DFT results

Within r²SCAN, a (100) film of CuBiO$_3$ (about 10 Å thick (on the ordered crystal's own axes), with P for the outermost Bi) (remark: doubtful: the cell isn't fully relaxed) is found to have a VBM depth below vacuum of 6.69 eV.
Within PET-OMat-S (machine-learned potential), the Ge$_{\mathrm{Ru}}$ defect in Ru$_2$B$_3$ [P6$_3$/mmc] (1 in 16) is found to have a substitution energy of 4.68 eV.
Within r²SCAN+SOC, Ta$_4$NbMo$_2$ [Cmmm] is found to have a calculated E$_g$ of 0.00 eV.
Within HSE, the La$_{\mathrm{Cu}}^{0}$ defect (4-fold site) in CaLa$_2$Cu$_4$Si$_4$ [Immm] (33-atom cell, from the pure elements) (remark: doubtful: it includes the strain energy of another functional's geometry) is found to have a defect formation energy of 2.73 eV.